Simulation summary

crystal; symmetry; system; method; result
RuAl2; Fddd; (100) surface, 5.9 Å film; SevenNet-l3i5 (machine-learned potential); surface formation energy 1.94 J/m2
Ga4CuPt3Ca2; P-4m2, #115; neutral vacant gallium site (VGa) (site 1 of 3), 30-atom supercell, elemental reference states; r²SCAN; formation energy 1.69 eV
HgAg2SiOTe3; Cm, #8; -; HSE06; ΔH_f -0.44 eV/atom
Ni3PtO6; R3, #146; -; LDA; largest local spin magnetic moment μ_spin 1.193 μB